Calculated properties

formula; space group; method; minimum optical phonon frequency ω_min at the Γ point (imaginary modes negative) [cm^-1]
monoclinic In₂SSeTe; Pm, #6; PET-OMat-S+D3(BJ) (machine-learned potential); 29.14